Calculations on a Cl atom (bonded to Al; one of 2 alike) of intact adsorbed AlMeCl2 on Ru(0001), with a full layer of H in fcc hollows (coverage 0.99 per nm²) with r²SCAN+rVV10 yield a d_Cl-Al of 2.14 angstrom and a vertical distance above the highest heavy atom of the adsorbate-free surface of 3.5 angstrom.
Calculations on a Cl atom (bonded to Al; accepting an H bond from N) of intact adsorbed AlMe2Cl on amorphous Si3N4 with 4.3 F and 4.3 NH per nm² (coverage 0.86 per nm²) with r²SCAN+rVV10 (remark: one small patch, and a learned potential made the glass; the surface is metastable, as it has a lower form) yield a d_Cl-Al of 2.18 angstrom, a H···A distance as acceptor A in N–H···A of 2.20 angstrom and a vertical distance above the highest heavy atom of the adsorbate-free surface of 0.8 angstrom.